Compound	Space group	Case	Functional	Remark	Result	measured
clean (100) surface of TiN	-	reaction W(CO)6 → W(CO)5* + CO* (dissociative adsorption), surface supercell of 1.16 nm²	r²SCAN+rVV10	its electronic state is in doubt; the saddle covers only a later part of the step; the saddle may be that of another motion	Bader charge of the reacting Ti atom at the transition state 1.85 e; Bader charge of the reacting W atom at the transition state 1.45 e; Bader charge of the reacting C atom at the transition state 1.23 e	-
amorphous In-Zn oxide (In:Zn = 1:2)	-	O atom (neighbours Zn at 1.85 Å (which has 3 O), Zn at 1.97 Å (4 O), In at 2.11 Å (5 O), In at 2.46 Å (6 O)), defect-free, quenched sample 7, rearranged to a lower form, 1 eV broadening, energy scale calibrated to ZnO's measured peak	r²SCAN with half a core hole	not checked against measurements; a learned potential made the glass	peak cross-section of the O K-edge absorption (1st of 2 peaks) 0.75 Mb; peak cross-section of the O K-edge absorption (2nd of 2 peaks) 1.04 Mb	-
Ge(100) slab with Cl surface coverage of 7.8 atoms per square nanometre, built from the bare p(2×2) surface with buckled dimers	-	cell area 1.28 nm²	r²SCAN+rVV10	a rebuilt layer, which a real surface needn't reach	mean Bader charge before the modification (surface Ge bonded to 1 Cl of the added atoms) 0.01 e; mean Bader charge after the modification (surface Ge bonded to 1 Cl of the added atoms) 0.43 e; mean length of the intact back bonds to Ge before the modification (surface Ge bonded to 1 Cl of the added atoms) 2.490 Å; mean length of the intact back bonds to Ge after the modification (surface Ge bonded to 1 Cl of the added atoms) 2.483 Å	-
AlI<sub>3</sub> adsorbate on the aluminum-terminated (110) face of Al<sub>3</sub>Ti already covered by 17.1 additional aluminum atoms per square nanometer	-	A = 1.4 nm²	optB88-vdW//rev-vdW-DF2	the same calculation in rev-vdW-DF2 missed its lab check on clean surfaces; the surface itself rearranges	adsorption energy (negative if bound) -1.67 eV	-
reaction Mo(CH2CHCH2)Cp(CO)2* → Mo(cyclo[CCHCHCHCH])(CH2CHCH2)(CO)2* + H* on Mo(110) precovered with 4.6 O per nm²	-	A = 1.75 nm²	harmonic transition-state theory on r²SCAN+rVV10//rev-vdW-DF2	the same calculation in rev-vdW-DF2 missed its lab check on clean surfaces' barriers; the barrier may be too high, as the path starts above the reactants' lowest state; any barrier to entering the layer is left out; may be too fast, as any rise to the separated fragments isn't counted	log10 of the reaction probability per collision from the gas (300 °C, if the layer doesn't block it) 0.0	-
reaction Co(iPr-amd)2* → Co(CH3CH(CH2)NC(CH3)NCH(CH3)CH3)(iPr-amd)* + H* on Co/Si-terminated CoSi(100) precovered with 2.6 CH3 per nm²	-	1.56 nm² cell, iPr-amd: N,N'-diisopropylacetamidinate	harmonic transition-state theory on r²SCAN+rVV10//rev-vdW-DF2	the same calculation in rev-vdW-DF2 missed its lab check on clean surfaces' barriers; a bond is so stretched that an adsorbate may be little more than its pieces; the energy of spin polarization is rev-vdW-DF2's; the slab's lower magnetic state isn't used; may be too fast, as any rise to the separated fragments isn't counted; may be bound too weakly, as this method favours another spin	log10 of the forward rate constant in s⁻¹ (200 °C) 4.3; log10 of the forward rate constant in s⁻¹ (300 °C) 5.9; log10 of the forward rate constant in s⁻¹ (400 °C) 7.0	-
interstitial H at the Al-terminated θ-CuAl<sub>2</sub>(001)/N-terminated WC-type TaN(0001) coincidence interface	-	one solute per 1.08 nm² of interface, lattice-matched at 3:15 surface cells with a 15° twist, mismatch strain of 0.1% and -3.7% taken up by TaN	RPBE	the same calculation in r2SCAN missed its lab check; an idealized interface, with no sites tried inside the TaN; the fracture surfaces are metastable; the conductor would break within itself first	Rice-Wang change in the work of separation per solute atom (negative if embrittling) (solute on the CuAl2 fracture surface) -0.24 eV	-
(001)-oriented polar orthorhombic Hf<sub>0.5</sub>Zr<sub>0.5</sub>O<sub>2</sub> (space group Pca2_1) between short-circuited (110)-oriented tungsten electrodes	-	8 cation planes thick, ordered alloy, bcc W strained to fit the film, abrupt single-domain model, polarization counted from cubic fluorite, with Sr in place of all the outermost cations and 1 O removed for each outermost cation at its top interface, polarized away from the top interface	r²SCAN+rVV10	not checked against measurements	out-of-plane electric field in the film (negative if it opposes the polarization) 5.9 MV/cm	-
cubic gallium(III) phosphide	-	zinc-vacancy pair (ZnGa–VP), charge +1, spin 1/2, about C3v symmetry, nucleus: Zn with 3 P at 2.30 Å, part of the defect, 4.32 Å from the atom with the most spin	r²SCAN on HSE06 geometries	this charge is never the stable one; the isotropic part lacks core polarization	isotropic ⁶⁷Zn hyperfine coupling a 2.71 MHz; axial ⁶⁷Zn hyperfine coupling b (A∥ = a + 2b) 1.03 MHz	-
calcium difluoride	Fm-3m	yttrium-hydrogen pair (Y<sub>Ca</sub>–H<sub>i</sub>), charge 0, atom: Ca with 8 F at 2.34 to 2.40 Å, 2.7 Å from the defect	r²SCAN ΔSCF	such values missed their lab check, which had only other elements	core-level Ca 2p binding-energy shift (relative to the perfect crystal) -0.15 eV; initial-state part of the Ca 2p shift (relative to the perfect crystal) 0.15 eV; final-state (screening) part of the Ca 2p shift (relative to the perfect crystal) -0.30 eV	-
2H-MoTe2 (P63/mmc) with Sb on 2.08% of the Te sites (5.4×10²⁰ cm⁻³)	-	bulk layered crystal, periodic array of neutral dopants, at the undoped r2SCAN+rVV10 lattice, no spin-orbit coupling	LAK on r²SCAN+rVV10 geometries	not checked against measurements	spectral weight kept by the unfolded band (at the Fermi surface) 56 %; share of the band on Sb (at the Fermi surface) 9.3 %; share of the band on the replaced atom before doping (at the Fermi surface) 0.6 %	-
cobalt metal(4-1-30)	P6<sub>3</sub>/mmc	unreconstructed stepped surface, (10-10) terraces with closely spaced top two planes, PBEsol minimum-energy edge termination with 7-fold coordinated Co as its least coordinated atom	r²SCAN+rVV10 on rescaled PBEsol geometries	not checked against measurements	surface energy 2.82 J/m2	Co (phase not stated): mean surface energy 1.95 J/m² (at melting point)